Calculated properties

With PET-OMat-S (machine-learned potential), we obtain for Hg3Zn2S5 (I-4m2) (+1% uniaxial strain along [001]) an energy relative to the unstrained cell of 0.270 meV/atom and a uniaxial stress, positive in tension of 0.368 GPa.